{"formula": "disordered RuO₂ layer with 3.8 OH per nm² on Ru(0001), modelling ruthenium's native oxide, vs. non-crystalline SiO₂ with 4.1 OH per nm²", "case": "initial uptake of tetrakis(dimethylamido)titanium with no inhibitor, precursor gas at 10 Pa", "xc": "transition-state theory on r²SCAN+rVV10 (no better than guessing on published processes)", "remark": "this method missed its lab check on sticking probabilities; first steps on ideal surfaces, not a film's selectivity; one patch of a glass that a learned potential made; the slab has a lower form; this approach missed its lab check on selectivity; uptake on SiO2 may be too high; uptake on oxidised Ru may be too high", "log₁₀ of the uptake selectivity ratio, oxidized Ru over SiO₂, at 150 °C": 0.0, "log₁₀ of the uptake selectivity ratio, oxidized Ru over SiO₂, at 250 °C": 0.0, "log₁₀ of the uptake selectivity ratio, oxidized Ru over SiO₂, at 350 °C": 0.6}